Simulation summary

With DFT-r2SCAN, we obtain for KC (I41/acd) a computed widest gap near the Fermi level of 3.518 eV and a computed gap between filled and empty levels of 3.518 eV.
With PET-OMat-S (machine-learned potential), we obtain for Mn2Al (I4/mmm) (remark: without LO-TO splitting) a highest zone-center phonon of 388 cm⁻¹.
With DFT-HSE06, we obtain for the (010) surface of TiVO4 (Pmc21) (8.7 Å film) a largest spin moment on one atom of 0.783 μB.
Calculations on a (001)-oriented surface of Ni<sub>6</sub>Fe<sub>5</sub>Ge (Immm) (5.2 Å thick) with DFT-HSE06 (remark: doubtful: the cells may be in different spin or electronic states, so their differences needn't come from the stated change) yield a largest spin moment on one atom of 3.389 μB.
Calculations on a (100)-oriented surface of Ir<sub>2</sub>Mg<sub>2</sub>Si (P4/mbm) (12.2 Å thick) with TM (remark: doubtful: it includes the strain energy of another functional's geometry) yield a surface energy of 2.2 J/m².
With PBEsol+D3(BJ), we obtain for a substitutional S impurity at the N site (next to 4 Al) in Al<sub>3</sub>Ga<sub>4</sub>N<sub>3</sub>P<sub>4</sub> (Cm) (substitution level 1/9) (remark: doubtful: it includes the strain energy of another functional's geometry) a substitution energy of -0.1 eV.
Calculations on a (101)-oriented surface of Au<sub>4</sub>Fe (I4/mmm) (8.4 Å thick) with DFT-r2SCAN yield a mean distance to the nearest neighbour of 2.703 Å, a distance between the film's outermost nuclei of 7.854 Å and a shortest distance between two atoms of 2.564 Å.
With r²SCAN+rVV10, we obtain for PdNiPt<sub>2</sub>S<sub>8</sub> (P-1) a formation energy of -0.4 eV per atom.
With r²SCAN+rVV10+SOC, we obtain for a substitutional Si impurity at the C site (site 1 of 2) in Zr<sub>5</sub>C<sub>4</sub>O (C2/m) (substitution level 1/12) a density of states within about 0.4 eV of the Fermi level of 0.279 states/eV per atom.
Calculations on Ni<sub>3</sub>CdO<sub>4</sub> (Pm-3n) with DFT-r2SCAN yield a volume of 10 Å³ per atom.
Calculations on Al<sub>3</sub>Cu<sub>7</sub> (C2/m) with DFT-PBEsol yield a volume of 12 Å³ per atom.
With WC, we obtain for a substitutional Re impurity at the Nb site in Cr3Si-type Nb<sub>3</sub>Si (substitution level 1/24) (remark: doubtful: it includes the strain energy of another functional's geometry) a substitution energy of -0.3 eV.
Calculations on 2H-niobium(IV) selenide with DFT (LDA) yield a density of states within about 0.4 eV of the Fermi level of 0.741 states/eV per atom.
With DFT-PBEsol, we obtain for a (010)-oriented surface of scandium sesquitelluride (Sc<sub>2</sub>Te<sub>3</sub>) (C2/c) (6.1 Å thick) an ionization energy of 4.7 eV.
With sX-LDA, we obtain for Ga<sub>3</sub>In<sub>2</sub>P<sub>4</sub>As (Cm) a computed widest gap near the Fermi level of 0.667 eV and a computed gap between filled and empty levels of 0.667 eV.
With DFT-HSE06, we obtain for a (110)-oriented surface of HgCdS<sub>2</sub> (I-42d) (8.3 Å thick) a surface energy of 0.3 J/m².
With DFT-PBEsol, we obtain for a neutral Fe-on-Ge antisite (next to 6 Fe) in Fe5CoGe6 (P2/m) (24-atom cell) a density of states within about 0.4 eV of the Fermi level of 0.795 states/eV per atom, a spin polarisation near the Fermi level of -48.38 %, a net spin moment of the cell of 16.19 μB and a largest spin moment on one atom of 2.778 μB.
Calculations on SnPb<sub>2</sub>CaTeS<sub>3</sub> (Pm) with MACE-MPA-0 (machine-learned potential) yield a highest zone-centre vibration of the computed cell of 214.5 cm⁻¹ and an energy of mixing from CaPb2SnTe4 and CaPb2SnS4 in the P2/m structure of 20.25 meV/atom.
Calculations on a substitutional Ni impurity at the Hg site in cinnabar-type mercury oxide (substitution level 1/12) with vdW-DF-cx (remark: doubtful: it includes the strain energy of another functional's geometry) yield a substitution energy of 0.3 eV.
With DFT-r2SCAN, we obtain for Zn<sub>2</sub>HgMg<sub>2</sub>Se<sub>5</sub> (I-4m2) an electron effective mass of 0.15 electron masses.
With r²SCAN+rVV10, we obtain for a substitutional Cd impurity at the Si site in strontium metasilicate (SrSiO<sub>3</sub>) (Pm-3m) (substitution level 1/8) a net spin moment of the cell of 2 μB and a largest spin moment on one atom of 0.434 μB.
With DFT-HSE06, we obtain for a (001)-oriented surface of Zr<sub>2</sub>MgN<sub>3</sub> (Pnma) (14.3 Å thick) a computed band gap of 0.0 eV.
With WC, we obtain for a neutral Ba vacancy (site 2 of 2) in Ba3Ti2PbO9 (Amm2) (30-atom cell) a net spin moment of the cell of 2 μB and a largest spin moment on one atom of 0.369 μB.
With HSEsol, we obtain for a (110)-oriented surface of AlGa<sub>4</sub>Ni<sub>5</sub> (P4/mmm) (4.1 Å thick) a computed band gap of 0.0 eV.